1. HfPdSi [Pnma]: r2SCAN longest center-to-vertex distance in the Pd coordination polyhedron 3.115 Å
2. ZrPd6Ga [Amm2], +1.5% isotropic strain within the (001) plane: r2SCAN longest center-to-vertex distance in the Pd coordination polyhedron 2.863 Å, lattice strain perpendicular to the (001) planes -1.292 %
3. SrPd5Ge2 [Immm], at 6 GPa: r2SCAN longest center-to-vertex distance in the Pd coordination polyhedron 2.939 Å, volume change -4.625 %
4. MnPd11 [Immm], +1.6% isotropic strain within the (001) plane: PBEsol (remark: not the ground state) longest center-to-vertex distance in the Pd coordination polyhedron 2.805 Å, lattice strain perpendicular to the (001) planes -2.263 %
5. Pd3Au2Al [Cmmm], -3% isotropic strain within the (001) plane: r2SCAN longest center-to-vertex distance in the Pd coordination polyhedron 3.350 Å, lattice strain perpendicular to the (001) planes 4.971 %
6. MnFe2Pd2Ni7 [Pmm2], +3% isotropic strain within the (001) plane: PBEsol longest center-to-vertex distance in the Pd coordination polyhedron 2.614 Å, lattice strain perpendicular to the (001) planes -3.595 %
7. VPd2 [Immm], -1% isotropic strain within the (010) plane: r2SCAN longest center-to-vertex distance in the Pd coordination polyhedron 2.752 Å, lattice strain perpendicular to the (010) planes 1.378 %
8. Pd2B [Pnnm], +2.25% isotropic strain within the (001) plane: r2SCAN longest center-to-vertex distance in the Pd coordination polyhedron 2.183 Å, lattice strain perpendicular to the (001) planes -2.299 %